DFT results

Calculations on anti-aligned bilayer PtS2 under interlayer sliding (initial stacking AbC AcB, final stacking AbC BaC) (anion positions in capital letters, lowest atomic plane first) with rev-vdW-DF2 (remark: the same calculation in r2SCAN+rVV10 missed its lab check; sensitive to the choice of valence shells) yield a Frenkel–Kontorova soliton width for a shear wall of 2.97 nm.

Calculations on a parallel bilayer of MoS2 sliding from AbA BcB to AbA CaC stacking (at +4% biaxial strain, sites lettered from the bottom, anions in capitals) with optB86b-vdW (remark: the same calculation in r2SCAN+rVV10 missed its lab check; sensitive to the choice of valence shells) yield a Frenkel–Kontorova soliton width for a shear wall of 3.38 nm.

Calculations on anti-aligned bilayer PtSe2 under interlayer sliding (initial stacking AbC AcB, final stacking AbC BaC) (P = 8 GPa along the layer normal, ABC notation starting at the bottom, uppercase for anion sites) with rev-vdW-DF2 (remark: the same calculation in r2SCAN+rVV10 missed its lab check; sensitive to the choice of valence shells) yield a Frenkel–Kontorova soliton width for a shear wall of 1.50 nm.

With optB86b-vdW, we obtain for a parallel bilayer of MoSe2 sliding from AbA BcB to AbA CaC stacking (at +2% biaxial strain, sites lettered from the bottom, anions in capitals) (remark: the same calculation in r2SCAN+rVV10 missed its lab check; sensitive to the choice of valence shells) a Frenkel–Kontorova soliton width for a shear wall of 3.46 nm.

With r2SCAN+rVV10, we obtain for a bilayer of α-In2Se3-type Ga2Se3 (fourfold side up) on α-In2Se3-type Ga2Se3 (fourfold side down) sliding from AbBcA BaCcB to AbBcA CbAaC stacking (anion positions in capital letters, lowest atomic plane first) (remark: this method missed its lab check) a Frenkel–Kontorova soliton width for a shear wall of 4.13 nm.

With r2SCAN+rVV10, we obtain for R-type (parallel) bilayer InSe sliding from the AbbA BccB state to the AbbA CaaC state (P = 8 GPa along the layer normal, ABC notation starting at the bottom, uppercase for anion sites) (remark: this method missed its lab check) a Frenkel–Kontorova soliton width for a shear wall of 1.50 nm.

Calculations on anti-aligned bilayer HfSe2 under interlayer sliding (initial stacking AbC AcB, final stacking AbC BaC) (biaxially strained by +4%, stacking written from the bottom layer up, anion sites capitalized) with optB86b-vdW (remark: the same calculation in r2SCAN+rVV10 missed its lab check; sensitive to the choice of valence shells) yield a Frenkel–Kontorova soliton width for a shear wall of 4.29 nm.

With optB86b-vdW, we obtain for anti-aligned bilayer ZrSe2 under interlayer sliding (initial stacking AbC AcB, final stacking AbC BaC) (P = 2 GPa along the layer normal, ABC notation starting at the bottom, uppercase for anion sites) (remark: the same calculation in r2SCAN+rVV10 missed its lab check; sensitive to the choice of valence shells) a Frenkel–Kontorova soliton width for a shear wall of 3.16 nm.

With rev-vdW-DF2, we obtain for parallel-stacked bilayer WS2 along the AbA BcB → AbA CaC sliding path (biaxially strained by +1%, stacking written from the bottom layer up, anion sites capitalized) (remark: the same calculation in r2SCAN+rVV10 missed its lab check; sensitive to the choice of valence shells) a Frenkel–Kontorova soliton width for a shear wall of 4.05 nm.

With optB86b-vdW, we obtain for parallel-stacked bilayer WSe2 along the AbA BcB → AbA CaC sliding path (P = 4 GPa along the layer normal, ABC notation starting at the bottom, uppercase for anion sites) (remark: the same calculation in r2SCAN+rVV10 missed its lab check; sensitive to the choice of valence shells) a Frenkel–Kontorova soliton width for a shear wall of 2.58 nm.

Calculations on parallel-aligned bilayer H-MoTe2 during the sliding transition from AbA-BcB to AbA-CaC (biaxially strained by +4%, stacking written from the bottom layer up, anion sites capitalized) with r2SCAN+rVV10 (remark: this method missed its lab check) yield a Frenkel–Kontorova soliton width for a shear wall of 3.04 nm.

With r2SCAN+rVV10, we obtain for a parallel-oriented BN bilayer during a lateral shift of its top layer from Ab Bc to Ab Ca stacking (P = 2 GPa along the layer normal, ABC notation starting at the bottom, uppercase for anion sites) (remark: this method missed its lab check) a Frenkel–Kontorova soliton width for a shear wall of 5.48 nm.

With LDA, we obtain for anti-aligned bilayer HfS2 under interlayer sliding (initial stacking AbC AcB, final stacking AbC BaC) (biaxially strained by -4%, stacking written from the bottom layer up, anion sites capitalized) (remark: the same calculation in r2SCAN+rVV10 missed its lab check) a Frenkel–Kontorova soliton width for a shear wall of 5.03 nm.

Calculations on anti-aligned bilayer SnS2 under interlayer sliding (initial stacking AbC AcB, final stacking AbC BaC) (P = 2 GPa along the layer normal, ABC notation starting at the bottom, uppercase for anion sites) with optB86b-vdW (remark: the same calculation in r2SCAN+rVV10 missed its lab check; sensitive to the choice of valence shells) yield a Frenkel–Kontorova soliton width for a shear wall of 2.43 nm.

Calculations on a bilayer of α-In2Se3 (fourfold side up) on α-In2Se3 (fourfold side down) sliding from AbBcA BaCcB to AbBcA CbAaC stacking (at +4% biaxial strain, sites lettered from the bottom, anions in capitals) with LDA (remark: the same calculation in r2SCAN+rVV10 missed its lab check; rough, as the gap is nearly or fully closed) yield a Frenkel–Kontorova soliton width for a shear wall of 2.62 nm.